According to DD-RSH-CAM, an interstitial potassium atom in zinc-blende AlAs (space group F-43m) has a distance from the K atom to its nearest neighbour, Al (charge +1) of 2.70 Å.